Simulation summary

Compound  Symmetry  System  Functional  Remark  Result
IrSi (iridium monosilicide)  Pnma  vacancy-assisted Cu migration, Ir-site species + V_Ir pair, cell setting b < a < c, chemical-potential range cut off by elemental precipitation or spontaneous vacancies, stability against other compounds not imposed  PBEsol on r²SCAN geometries  the same calculation in r2SCAN missed its lab check; an upper bound; diffusion in real samples may be far faster  activation energy of diffusion with equilibrium vacancies, Ir-rich 4.90 eV; activation energy of diffusion with equilibrium vacancies, Si-rich 3.44 eV
monoclinic zirconium oxide  P21/c  Os replacing Zr (OsZr), charge -1, spin 1/2, about C1 symmetry, nucleus: Zr with 7 O at 2.04 to 2.29 Å, 3.34 Å from the atom with the most spin  DD-PBE0 on HSE06 geometries  hardly checked against measurements for such a metal; the isotropic part is numerically unsure by about 3 MHz; the isotropic part lacks core polarization  isotropic ⁹¹Zr HFCC -10.2 MHz
scission of the Si-N bond of SiF3-N(SiH3)2 (a Si3N4 model cluster) by HF2⁻ in aqueous solution  -  1 extra explicit H2O, 1 M etchant, associative mechanism  DLPNO-CCSD(T)/CBS//B3LYP-D4 plus ωB97M-V/SMD solvation  this method missed its lab check; with so few waters the barrier may be far off; ωB97M-V's Si-N barriers are far below those from measured etch rates  overall free-energy barrier ΔG‡ (25 °C, largest climb from the reactants or any earlier minimum) 49.4 kJ/mol; log10 of the Eyring rate constant per bond (s⁻¹) at 25 °C and 1 M etchant 4.1
H-decorated C_O defect in the near-interface region of a-Al2O3 on bixbyite In2O3(001)  -  z = 0.4 Å into amorphous Al2O3, with z = 0 at interface 1  HSE06  one site in one model; the passivant doesn't stay bonded at the defect; a nearby site is lower; a lower state of another sort isn't counted; includes a wider rearrangement of the stack; an unsure charge correction; its depth differs with its charge; this method missed its lab check  position of the +7/+5 defect level above the bixbyite In2O3 valence band maximum 1.40 eV
alpha-Al2O3  R-3c  C on Al's site next to Ca on Al's site, charge -1, spin 1/2, about C1 symmetry, nucleus: Al with 6 O at 1.83 to 1.97 Å, 2.7 Å from the atom with the most spin  HSE06  the isotropic part lacks core polarization  smallest-magnitude principal component of A(²⁷Al) 29.9 MHz; intermediate-magnitude principal component of A(²⁷Al) 30.4 MHz; largest-magnitude principal value of the ²⁷Al hyperfine tensor 37.2 MHz
amorphous indium-gallium oxide (1:2 In:Ga)  -  O atom (bonded to 2 In and 1 Ga; 2.30 Å from the defect) at interstitial H (charge +1; as a hydroxyl; nearest metals Ga at 2.4 Å, In at 2.6 Å, Ga at 3.1 Å, Ga at 3.2 Å and In at 3.2 Å)  LAK on r²SCAN geometries  such values missed their lab check; a learned potential made the glass; includes a lasting rearrangement of the glass  ¹⁷O quadrupole coupling constant (C_Q) 5.22 MHz
the reaction Cu(hfac)2* + O* → Cu(hfac)* + CF3C(O)2CHC(CF3)O* on Cu(111)  -  hfac: hexafluoroacetylacetonate  harmonic transition-state theory on rev-vdW-DF2  this method missed its lab check on barriers; only an estimate, as no saddle converged  log10 of the forward rate coefficient in s⁻¹ per surface site at 200 °C, for unit coverages of the reactants 3.8; log10 of the forward rate coefficient in s⁻¹ per surface site at 300 °C, for unit coverages of the reactants 5.2; log10 of the forward rate coefficient in s⁻¹ per surface site at 400 °C, for unit coverages of the reactants 6.2; 300 °C reverse rate constant per site at unit coverages, log10(k/s⁻¹) 5.9
Hf(NMe2)4 adsorbed on AlN(0001), with three F for every four top Al atoms  -  molecular adsorbate, areal density 1.00 nm⁻²  r²SCAN+rVV10  partly dissociated, with a bond stretched by over 18%; the slab has an unscreened polarization field; a bond of the surface opens  surface deformation energy 2.76 eV; E_def(adsorbate) 3.11 eV; interaction energy of the deformed adsorbate and surface -11.10 eV; nonlocal dispersion contribution to the adsorption energy -1.11 eV
the aqueous cleavage of the Si-N bond of Si(NHSiH3)(NH2)2-NH2 (a cluster model of silicon nitride) by water (helped by NH3)  -  3 further explicit waters, etchant at 1 mol/L, associative path  PBE0-D3(BJ)/SMD//B3LYP-D4  this method missed its lab check  ΔG(TS3, Si–N cleavage) vs. separated reactants at 25 °C 1.2 kJ/mol; relative Gibbs energy of the post-reaction complex (25 °C, separated reactants as zero) -42.1 kJ/mol
YAl3N4  Cm  Sr on Al's site, an ordered alloy, on the 2a site with 4 N neighbours at a mean 1.96 Å  r²SCAN  -  Sr–N nearest-neighbour bond length for charge 0 2.38 Å; displacement of Sr from the lattice site in charge state 0 0.14 Å; Sr–N nearest-neighbour bond length for charge -1 2.40 Å; displacement of Sr from the lattice site in charge state -1 0.06 Å
SiH3CH3 adsorbed on Si-terminated tetragonal WSi2(112) precovered with 18.5 W per nm²  -  1.24 nm² cell  RPBE//rev-vdW-DF2  the same calculation in rev-vdW-DF2 missed its lab check on clean surfaces; an adsorbed state may be short-lived; it may split as it lands; the layer is metastable  adsorbate binding energy (negative = attractive) -2.27 eV
Ag (elemental silver)  Fm-3m  N-vacancy pair (N_i–Va_Ag)  r²SCAN  -  defect relaxation volume (216-site supercell) 2.5 Å³; shortest defect–Ag distance 2.17 Å; distance from the N defect atom to the center of the vacant site 1.84 Å; Q_Bader(N), defect atom -0.98 e
a-La2Si2O7  -  reaction Si-O + HCl → Si-Cl + H-O of one molecule with one Si-O bond, single typical site, bond length 1.69 Å, target Si coordination: 4 O, leaving O coordination: 2 Si and 1 La, angles to the bond at O: 90°, 135°  rev-vdW-DF2 on r²SCAN+rVV10 geometries  barely checked against measurements; a learned potential made the glass; other bonds change too; probably about 0.2 eV too low, to judge by coupled cluster on molecules; the search is unsure in glasses with a metal; the highest of 3 saddles; includes the molecule's move from another atom, where it may react more easily; leaves out any barrier to the bond's final parting  reaction barrier measured from the molecule's most stable state beside the bond 0.13 eV
SiHCl3* ⟶ SiCl3* + H* on a 17.7 nm⁻² Pt-precovered, Si-terminated PtSi(011) surface (b < a < c)  -  lateral cell area: 1.58 nm²  optB88-vdW//rev-vdW-DF2  the same calculation in rev-vdW-DF2 missed its lab check on clean surfaces' barriers; the saddle is mainly another motion than the bond's breaking  ETS relative to the gas-phase reactant -0.68 eV
SiCl4* → SiCl3* + Cl* on Co/Si-terminated CoSi(100) with 0.6 iPr-dad per nm²  -  1.56 nm² cell, iPr-dad: 1,4-diisopropyl-1,4-diazabutadiene  RPBE//rev-vdW-DF2  any barrier to entering the layer is left out; DFT didn't follow the whole path  ETS relative to the gas-phase reactant 1.00 eV
Si-Si bond oxidation in an aqueous medium with HO2⁻ as the oxidant (silicon represented by a SiH(SiH3)2-SiH3 cluster)  -  1 M etchant, +6 explicit H2O, multi-step oxidation  PBE0-D3(BJ)/SMD//B3LYP-D4  this method missed its lab check; the change with temperature is unreliable  log10 of the Eyring rate constant per bond (s⁻¹) at 80 °C and 1 M etchant 3.0
cubic zinc(II) sulfide  -  As interstitial (As_i), Δμi = 0 for all elements, relative to the elemental phases  HSE06  a lower state may be missing; not checked against measurements  formation energy (EF = Eg/2) 4.37 eV; most stable charge state with the Fermi level at midgap 1 e; formation energy at the VBM for charge state +1 2.68 eV; formation energy at the VBM for charge state 0 4.51 eV; formation energy at the VBM for charge state -1 6.64 eV
the aqueous cleavage of the Si-N bond of SiF3-N(CH3)SiH3 (a cluster model of SiCN) by H3PO4  -  3 further explicit waters, etchant at 1 mol/L, associative path  ωB97M-V/SMD//B3LYP-D4  this method missed its lab check; no saddle was found, so a constrained structure stands in for it  electronic energy of the fourth transition state relative to the separated reactants (Si-N breaks and H transfer) -53.1 kJ/mol
the aqueous cleavage of the Ge-O bond of GeH(SiH3)2-OH (a cluster model of SiGe) by H3PO4  -  3 further explicit waters, etchant at 1 mol/L, associative path  LC-ωPBE-D3(BJ)/SMD//B3LYP-D4  this method missed its lab check  overall free-energy barrier ΔG‡ (25 °C, largest climb from the reactants or any earlier minimum) 39.4 kJ/mol; log10 of the Eyring rate constant per bond (s⁻¹) at 25 °C and 1 M etchant 5.9
bare monoclinic HfO2(-111)  -  reaction SiMe3Cl → SiMe3* + Cl* (dissociative adsorption), 1.31 nm² cell  r²SCAN+rVV10  this method missed its lab check on barriers; a lower path may exist; the product has a lower form  reverse barrier height Eb,rev 1.81 eV
amorphous gallium-zinc oxide (2:1 Ga:Zn)  -  Ga atom (bonded to 4 O; 3.65 Å from the defect) at interstitial H (charge +1; as a hydroxyl; nearest metals Ga at 2.4 Å, Zn at 2.5 Å, Zn at 2.6 Å, Ga at 2.8 Å and Ga at 3.1 Å)  r²SCAN  such values missed their lab check; a learned potential made the glass  gallium-71 quadrupolar coupling C_Q -16.3 MHz; EFG asymmetry parameter η 0.48
O dangling bond (backed by one Ge) with added H near the interface of GeO2 on Ge(110)  -  z = 1.6 Å into amorphous GeO2, with z = 0 at interface 1  HSE06  one site in one model; the defect moves or rebonds away from this site; its rebonding leaves an atom further out short of a bond; a lower structure may be missing; not checked against measurements  E(products) − E(reactants) for passivation by atom exchange with molecular H2, with εF at germanium midgap -1.51 eV
4H-silicon carbide  P63mc  Al-Al pair (AlSi–AlSi), 4H polytype, charge 0, spin 1, on the quasi-cubic site of Si and the quasi-cubic site of Si, about Cs symmetry, nucleus: Al with 4 C at 1.96 to 2.00 Å, part of the defect, 1.99 Å from the atom with the most spin, mean of 2 alike  HSE06  the ground state is unsure; probably depends on the cell's size; the isotropic part lacks core polarization  isotropic component of the aluminum-27 hyperfine interaction -22.2 MHz; b(²⁷Al) = (A∥ − A_iso)/2 3.44 MHz
gas-phase protonolysis of the Rh–Cp bond in CpRh(CO)2 by PH3, giving Rh(PH2)(CO)2 + CpH  -  -  PW6B95-D3(BJ)//ωB97X-D3(BJ)  the same calculation in ωB97M-V missed its lab check on transition metals' reaction enthalpies  H(products) − H(reactants) at 298 K 139.3 kJ/mol